As₄Ga₃In₅Sb₄ in P1, neutral As vacancy (V_As) (site 3 of 4), cell size N_atoms = 32; vdW-DF3-opt2; computed highest occupied to lowest unoccupied eigenvalue gap 0.000 eV
In₃PdSc₄, (110)-cut slab, ~9 Å thick, indexed on the ordered crystal's axes, outermost In replaced by Ga; HSE12s; workfunction 3.60 eV
BRh₂ in Pnnm, (001) facet, t_film = 7.9 Å; GGA-PBEsol; computed Eg 0.00 eV
PdMoP2 in P63/mmc, neutral Pd-on-Mo antisite, 32-atom cell; r²SCAN; N(E) within ~0.4 eV of EF 0.369 states/eV per atom
Al₄Mo in I4/m, (100) facet, t_film = 13.1 Å; GGA-PBEsol; workfunction 4.56 eV
Zr2NbPt9 in P4/mmm, neutral Pt vacancy (site 3 of 4), 24-atom cell; r²SCAN; mean outward NN displacement Δr around the defect -0.007 Å; maximum host-atom displacement 0.040 Å
InMoO₄ in P2₁/c, N substitutional on O (N_O) (site 1 of 4), sublattice concentration 1/32; GGA-PBEsol (remark: doubtful); computed maximum gap around the Fermi energy 1.684 eV
AuNbTi in P4/nmm, (100) facet, t_film = 8.3 Å; HSE; computed Eg 0.00 eV
CoFe₃ in P4/nmm, (100) facet, t_film = 8.4 Å; EAM (force field); surface energy σ 1.84 J m-2
YPt2GaGe in P4/nmm, (100) surface, 6.2 Å film; r²SCAN; N(E) within ~0.2 eV of EF 0.546 states/eV per atom
GaInTe, (11-20)-cut slab, ≈8-Å-thick layer; optB88-vdW; workfunction 3.96 eV
Ba₂Fe₃O₉Sr in P-3m1; HSE; computed Eg 0.00 eV
InIr₂Ti in I4/mmm; vdW-DF-cx; N(E) within ~0.4 eV of EF 0.319 states/eV per atom
primitive tetragonal B₄Rh₄Y, Ga substitutional on B (Ga_B), sublattice concentration 1/16; r²SCAN; N(E) within ~0.4 eV of EF 0.383 states/eV per atom
CoFe₃P₄ in Pm, Pt substitutional on Co (Pt_Co), sublattice concentration 1/4; GGA-PBEsol (remark: doubtful: the cells may be in different spin or electronic states, so their differences needn't come from the stated change); degree of spin polarisation around EF -4.12 %; total spin magnetic moment of the cell 0.546 μB; maximum local spin moment 0.275 μB
CoNiZnGe in F-43m, (110) surface, 6.0 Å film; r²SCAN (remark: doubtful); net magnetization 0.34 Bohr magnetons per atom